We ran r²SCAN+U on Mg1 Mn1 O6 Sb1 (space group P-31c) and found that its 1D u_rms(Mg) at 298 K is 0.085 Å, its 1D u_rms(Mn) at 298 K is 0.069 Å, its 1D u_rms(Sb) at 298 K is 0.070 Å and its 1D u_rms(O) at 298 K is 0.083 Å.

We ran r²SCAN+rVV10 on Cr1 P1 S3 Te1 (space group C2/m) (at a temperature of 300 K) and found that its κ_lat is 5.1 W/m·K, its isotopically pure lattice thermal conductivity is 5.2 W/m·K, its κ_ph with boundary scattering for 100 nm grains is 2.8 W/m·K, its thermal diffusivity due to phonons is 3.3 mm²/s, its constant-volume volumetric heat capacity ρc_v is 1.55 MJ/(m³ K) and its heat-capacity-weighted anharmonic phonon linewidth as a percentage of frequency is 0.91.

When titanium tetrafluoride (TiF4) (space group Pnma) is calculated with r²SCAN+rVV10, the nearest-neighbour Ti–F distance is 1.73 Å.

We ran r2SCAN on BaMg6Ag4 (space group P-6m2) and found that its SC transition temperature (mu star = 0.10) is 0.93 K and its SC transition temperature (mu star = 0.16) is 0.23 K.

When Al2 Ga1 Sb3 (space group Cc) is calculated with HSE06, the clamped-ion dielectric permittivity ε(∞) is 11.0, the refractive index is 3.32, the birefringence is 0.006, the sub-gap reflectivity R is 0.288 and the electronic dipole polarizability is 31.9 Å³ per formula unit.

We ran r2SCAN on Y2Mo3O12 (space group P-421m) and found that its electron Fröhlich coupling constant is 4.11, its electron polaron stabilization energy is 248 meV, its polaron mass for electrons is 4.7 m_0 and its average ħω_LO is 57 meV.

When Au1 Br1 F6 (space group P21) is calculated with r²SCAN+rVV10 and r²SCAN, the elastic constant C44 is 9.3 GPa, the elastic constant C55 is 7.7 GPa, the elastic constant C66 is 4.6 GPa, the elastic constant C15 is 4.2 GPa, the elastic constant C25 is 2.8 GPa and the elastic constant C35 is -2.8 GPa.

When electron carriers in Al2 S6 Zn3 (space group R3) is calculated with HSE06 + SOC, the S (300 K, doping 1e+18 cm⁻³) is -312 μV/K, the S (300 K, doping 1e+19 cm⁻³) is -134 μV/K and the S (300 K, doping 1e+20 cm⁻³) is -37 μV/K.

When Ag2 In2 S1 Se3 (space group C2) is calculated with HSE06 + SOC, the relaxation-time-normalized electrical conductivity of the undoped crystal along its most conductive axis at 600 K is 5.1e-05 ×10¹⁸ per Ω m s, the relaxation-time-normalized electrical conductivity of the undoped crystal along its most conductive axis at 900 K is 0.0043 ×10¹⁸ per Ω m s, the relaxation-time-normalized conductivity at 600 K (undoped, second-highest principal value) is 4.2e-05 ×10¹⁸ per Ω m s, the relaxation-time-normalized conductivity at 900 K (undoped, second-highest principal value) is 0.0037 ×10¹⁸ per Ω m s, the undoped σ/τ along the least conducting axis at 600 K is 3.9e-05 ×10¹⁸ per Ω m s and the undoped σ/τ along the least conducting axis at 900 K is 0.0035 ×10¹⁸ per Ω m s.

We ran r2SCAN on B19 MoIr (space group Pmma) (at a temperature of 300 K) (remark: metallic, and in good metals electrons carry most of the heat; the lattice part leaves out scattering by electrons, so may be too high) and found that its electronic thermal conductivity LσT at 300 K (Wiedemann–Franz) is 64 W/m·K, its κ_lat is 21 W/m·K, its isotopically pure lattice thermal conductivity is 25 W/m·K, its κ_ph with boundary scattering for 100 nm grains is 14 W/m·K, its thermal diffusivity due to phonons is 7.8 mm²/s, its constant-volume volumetric heat capacity ρc_v is 2.66 MJ/(m³ K) and its heat-capacity-weighted anharmonic phonon linewidth as a percentage of frequency is 0.35.

When Ga2Si2O7 (space group C2/m) is calculated with r2SCAN, the wavenumber of the highest-lying longitudinal polar phonon is 1302 1/cm.

When N6 Sc1 W2 Y1 (space group C2/c) is calculated with r2SCAN, the c_V(298 K) is 0.310 J/(g K).